PbK2SeTe(010) slab in P21/m, 9.0-Å-thick slab; DFT-HSE06; ionization energy: 4.11 eV
Pd4BaGe4 in I4/m; optB86b-vdW (remark: doubtful: it includes the strain energy of another functional's geometry); formation energy: -0.52 eV/atom
Cu7Ag2 in P-31m; EAM (force field); lowest optical phonon at the zone centre (negative if imaginary): 58.12 cm⁻¹
Ba4SrZn5 in P4/mmm; PET-OMAD-S (machine-learned potential); volume: 31.1 Å³/atom
CaSrSb2O2Se3 in Cm; SCAN; hole mass (harmonic mean over directions): 0.281 m_e
PdLaSi in P63/mmc; DFT (LDA); density of states within about 0.2 eV of the Fermi level: 0.888 states/eV per atom
Ni8PtCo2(100) slab in C2/m, 18.4-Å-thick slab; HSEsol; calculated band gap: 0.00 eV
Hf3Si2(101) slab in P4/mbm, 6.4-Å-thick slab; GAM; density of states within about 0.2 eV of the Fermi level: 0.879 states/eV per atom
ZnN6 in P1, B substituting for Zn, 1 in 4; DFT (LDA); net spin moment of the cell: 1 μB; largest spin moment on one atom: 0.571 μB
Zn5Hf4Ca(110) slab in P4/mmm, 4.7-Å-thick slab; DFT (LDA); work function: 3.33 eV
AlZnLa in Imm2, neutral Zn-on-La antisite (ZnLa) (site 1 of 2), 24-atom supercell, elemental reference states; PET-MAD-S 1.6 (machine-learned potential); formation energy: 2.08 eV
AgSrP in P63/mmc; DFT-HSE06; calculated band gap: 0.88 eV
HfTiPt2Se8 in C2, sheet, 1 layer; HSE06+D3(BJ) (remark: doubtful: the result may have an error that comes from the set-up or the analysis); ionization energy: 5.89 eV
SnGaTi4 in P-6m2; DFT-r2SCAN; density of states within about 0.4 eV of the Fermi level: 0.881 states/eV per atom
ZnCd5Mg2S8 in Cm, neutral missing S atom (VS) (site 6 of 8), 32-atom supercell, elemental reference states; DFT-r2SCAN; formation energy: 3.56 eV
Sc4PdNi3 in R-3m; DFT-r2SCAN; density of states within about 0.4 eV of the Fermi level: 0.652 states/eV per atom